{"compound": "hexagonal MnCoSi", "space_group": "P6_3/mmc", "method": "HSE06 hybrid DFT", "calculated energy band gap [eV]": 0.0}